Simulation summary

Within r2SCAN, CsLuN$_{6}$Sc$_{2}$Zr$_{2}$ (space group P-3m1) is found to have a fraction of the Wulff shape covered by the predominant {hkl} family of 81 %, an elongation of the Wulff shape of 1 and a Wulff crystal sphericity of 0.47.

Within r2SCAN, the (100) surface plane of Sr-Cu-In compound Sr$_{5}$CuIn$_{2}$ (space group Ima2) (remark: on (100), with the saddle 0.04 eV below the gas) is found to have a DFT-r2SCAN reaction barrier for NH$_{3}$ dissociation starting from the free molecule and clean surface of 0.00 eV.

a (001)-oriented N$_{3}$O$_{2}$PSrY$_{2}$ surface (space group Fmm2) was studied in r2SCAN (remark: may be polar), where its specific surface energy equals 1.65 J/m2.

Within r2SCAN, Ti2Ni-type CoHf$_{2}$ is found to have a shear modulus of 55 GPa and a Young's modulus E of 146 GPa.

Within r2SCAN+rVV10, barium silver carbide (Ba$_{5}$Ag$_{6}$C$_{32}$) (space group C2/m) is found to have a magnetization M of 0.00 μ_B/atom.

Within G0W0 with the Bethe-Salpeter equation (from r2SCAN), Ca10Al3Ti4Ta3Si10O50 (space group P-1) is found to have a theoretical optical bandgap at the G0W0/BSE level of 4.28 eV and a theoretical excitonic binding energy entering the optical bandgap of 1.28 eV.

GeHfSe$_{3}$ (space group Pnma) was studied in derived from HSE06, and from the study of doping limits (r2SCAN+rVV10, against HSE06's band edges), where its energy span from the hole-doping limit to the electron-doping limit equals 1.28 eV.

Within r2SCAN+U, the (112) surface plane of nickel aluminum oxide (Ni$_{9}$Al$_{2}$O$_{12}$) (space group C2/m) is found to have an ionization potential of 5.73 eV.